Calculated properties

ωB97M-V/SMD//B3LYP-D4 predicts that the first transition state in the aqueous cleavage of the Si-N bond of Si(NHSiH3)(NH2)2-NH2 (a cluster model of silicon nitride) by HO2⁻ (keeping its O-O bond) (3 further explicit waters, etchant at 1 mol/L, associative path; at this point: Si-O forms) has a Wiberg bond index of the Si–N bond to the leaving group of 0.75, a net atomic charge of the silicon centre from intrinsic atomic orbitals of 1.71 e, a leaving N atom charge (IAO) of -1.02 e and a Wiberg bond index of the forming Si–O bond of 0.17.
ωB97M-V/SMD//B3LYP-D4 predicts that the fifth transition state in the aqueous cleavage of the Si-N bond of Si(NH2)(OH)2-NHSiH3 (a cluster model of silicon nitride) by HF with H3PO4 (3 further explicit waters, etchant at 1 mol/L, its parts already together, associative path; at this point: Si-O breaks) has a Wiberg bond index of the Si–N bond to the leaving group of 0.47, a net atomic charge of the silicon centre from intrinsic atomic orbitals of 1.90 e and a leaving N atom charge (IAO) of -0.94 e.
ωB97M-V/SMD//B3LYP-D4 predicts that the third saddle point on the path by which water, aided by NH3, cleaves the Si–N bond of the silicon nitride model compound Si(NHSiH3)2(NH2)-NH2 in aqueous solution (3 further explicit waters, etchant at 1 mol/L, associative path; at this point: Si-N breaks) has a Wiberg bond index of the Si–N bond to the leaving group of 0.19, a net atomic charge of the silicon centre from intrinsic atomic orbitals of 1.74 e and a leaving N atom charge (IAO) of -0.81 e.
ωB97M-V/SMD//B3LYP-D4 predicts that the first intermediate in the aqueous cleavage of the Si-N bond of Si(NH2)(OH)2-NH2 (a cluster model of silicon nitride) by HF with HCl (3 further explicit waters, etchant at 1 mol/L, its parts already together, associative path; at this point: adduct) has a Wiberg bond index of the Si–N bond to the leaving group of 0.43, a net atomic charge of the silicon centre from intrinsic atomic orbitals of 1.87 e, a leaving N atom charge (IAO) of -0.77 e and a WBI(Si–F, new bond) of 0.51.